Calculated properties

According to r2SCAN, Ga2BP3 in No. 156 has a formation energy of -0.26 eV per atom.
At the SevenNet-l3i5 (machine-learned potential) level, PtNi2 in No. 139 shows a formation energy of -0.04 eV per atom.
According to SevenNet-l3i5 (machine-learned potential), PbTiO2Te in No. 25 has a formation energy of -1.50 eV per atom.
At the PBEsol level, AuAsP2O7 in No. 5 shows a formation energy of -1.46 eV per atom.